| Crystal | Symmetry | Theory | Result |
|---|---|---|---|
| RbMgInCl6 | P312 | HSE06 hybrid DFT | calculated least direct gap 5.35 eV; calculated band gap with spin-orbit coupling 5.30 eV |
| RhIr2Al4 | R-3m | r2SCAN meta-GGA | shear modulus 83.6 GPa; Young's modulus 219 GPa; Poisson ratio 0.31; density 9.57 g/cm³; hydrostatic bulk modulus 192 GPa; universal anisotropy index 0.10 |